First-principles data

Q: What does rev-vdW-DF2 give for the band of the symmetric C-H stretch of CH3 bonded to Si (3 modes per cell) at the reacting site after the step SiMe3(NMe2) → SiMe3* + NMe2* on Ru(0001), with a quarter layer of O in hcp hollows (2×2) (1.0 nm² cell) (remark: such values missed their lab check in r2SCAN+rVV10; the product may have lower forms)?
A: The intensity-weighted harmonic frequency ΣI_iω_i/ΣI_i is 2929 cm-1.